DFT results

Task: estimate the TPSS result for Cs2H4AsPO8 (C2, monoclinic) (remark: doubtful: it includes the strain energy of another functional's geometry).
Answer: enthalpy of mixing ΔH_mix from the Fdd2 end members CsH2PO4 and CsH2AsO4 0.740 meV/atom